With rMS-RPBEl, we obtain for a Ge atom occupying an Al lattice site (GeAl) in B20 PdAl (1 in 16) a D(E) averaged from about 0.4 eV below to about 0.4 eV above EF of 0.206 states/eV per atom.

With PBEsol, we obtain for Mn substituting for Ni (site 1 of 3) in Fe4PtNi3 (P4/mmm) (1 in 12) (remark: doubtful) a D(E) averaged from about 0.4 eV below to about 0.4 eV above EF of 0.880 states/eV per atom, a spin polarization near EF of -17.85 %, a net spin magnetic moment per cell of 46.22 μ_B and a largest single-site spin moment (m_max) of 2.677 μ_B.